According to r2SCAN+rVV10, Nb3Ge(110) on CsCl(110) has a shortest interatomic distance across the interface of 2.64 Å and an interface dipole of 2.33 eV.
According to r2SCAN+rVV10, Ti5Si3(10-10) on BaSb2O6(10-11) has a shortest interatomic distance across the interface of 1.87 Å and an interface dipole of -0.302 eV.
According to r2SCAN+rVV10, RhSi(100) on Ba2ZrO4(001) has a shortest interatomic distance across the interface of 1.66 Å and an interface dipole of 2.51 eV.
According to r2SCAN+rVV10, Au(111) on K2S3(010) has a shortest interatomic distance across the interface of 2.66 Å and an interface dipole of 2.91 eV.
According to r2SCAN+rVV10, Pb(111) on TiO2(100) [P42/mnm] has a shortest interatomic distance across the interface of 2.52 Å and an interface dipole of -1.76 eV.
According to r2SCAN+rVV10, Fm-3m Ir(111) on Pnma ScAlO3(100) has a shortest interatomic distance across the interface of 2.09 Å and an interface dipole of 1.37 eV.
At the r2SCAN+rVV10 level, Ni(111) on ZnO(0001)A shows a shortest interatomic distance across the interface of 1.87 Å and an interface dipole of -0.577 eV.
At the r2SCAN+rVV10 level, LaZn5(10-10) on Ba2ZnO3(001) shows a shortest interatomic distance across the interface of 2.01 Å and an interface dipole of 2.42 eV.